DFT results

At the r2SCAN level, CoCrGe [P6_3/mmc] shows a dip position in the reflection spectrum of 390 nm and a minimum reflectance of the dip of 40 %. According to r2SCAN+rVV10, Ag4Ba2Sb3Sn [P-4m2] has a dip position in the reflection spectrum of 630 nm and a minimum reflectance of the dip of 34 %. According to r2SCAN, LaYbZn2 [Fm-3m] has a dip position in the reflection spectrum of 670 nm and a minimum reflectance of the dip of 53 %. According to r2SCAN, Ta2Ru6B [Fm-3m] has a dip position in the reflection spectrum of 700 nm and a minimum reflectance of the dip of 50 %. At the r2SCAN level, CrB-type YbSi [Cmcm] shows a dip position in the reflection spectrum of 620 nm and a minimum reflectance of the dip of 34 %. At the r2SCAN level, Al4Ba3Zn2 [C2/m] shows a dip position in the reflection spectrum of 660 nm and a minimum reflectance of the dip of 47 %. At the r2SCAN level, SrRh6Sb4 [P-6m2] shows a dip position in the reflection spectrum of 670 nm and a minimum reflectance of the dip of 49 %. At the r2SCAN+rVV10 level, HgLa5Te4 [I4/m] shows a dip position in the reflection spectrum of 510 nm and a minimum reflectance of the dip of 19 %. According to r2SCAN, ordered Mg0.5Zn0.5Zr3 [P4/mmm] has a dip position in the reflection spectrum of 420 nm and a minimum reflectance of the dip of 49 %. According to r2SCAN+rVV10, BiSn3 [Immm] has a dip position in the reflection spectrum of 560 nm and a minimum reflectance of the dip of 82 %. At the r2SCAN+rVV10 level, Ge3IrTe4Y8 [R-3m] shows a dip position in the reflection spectrum of 540 nm and a minimum reflectance of the dip of 33 %. At the r2SCAN level, Ce2PbZn5 [Cmcm] shows a dip position in the reflection spectrum of 480 nm and a minimum reflectance of the dip of 48 %. According to r2SCAN, hcp Hf [P63/mmc] has a dip position in the reflection spectrum of 740 nm and a minimum reflectance of the dip of 52 %. According to r2SCAN, Cu3Hf2Pt [P4mm] has a dip position in the reflection spectrum of 400 nm and a minimum reflectance of the dip of 44 %. At the r2SCAN level, CuNi2Sc [P4/mmm] shows a dip position in the reflection spectrum of 470 nm and a minimum reflectance of the dip of 57 %. According to r2SCAN, ordered Hf0.5Ti2.5Mn2 [P4/mmm] has a dip position in the reflection spectrum of 560 nm and a minimum reflectance of the dip of 47 %. At the r2SCAN level, BaNi2P3 [Cmcm] shows a dip position in the reflection spectrum of 420 nm and a minimum reflectance of the dip of 27 %. According to r2SCAN, LaPd2ZnAl [P4/nmm] has a dip position in the reflection spectrum of 420 nm and a minimum reflectance of the dip of 37 %. According to r2SCAN+rVV10, SrCaY2Te4 [P2/m] has a dip position in the reflection spectrum of 680 nm and a minimum reflectance of the dip of 10 %. At the r2SCAN level, PPdY [P6_3/mmc] shows a dip position in the reflection spectrum of 410 nm and a minimum reflectance of the dip of 36 %. At the r2SCAN level, Al6NiPd5 [Immm] shows a dip position in the reflection spectrum of 520 nm and a minimum reflectance of the dip of 24 %. At the r2SCAN level, CuIr5Ti6 [Cmmm] shows a dip position in the reflection spectrum of 470 nm and a minimum reflectance of the dip of 48 %. At the r2SCAN level, CoGeZn [P4_2/mmc] shows a dip position in the reflection spectrum of 620 nm and a minimum reflectance of the dip of 31 %. At the r2SCAN level, AsC2SV4 [P-6m2] shows a dip position in the reflection spectrum of 410 nm and a minimum reflectance of the dip of 38 %.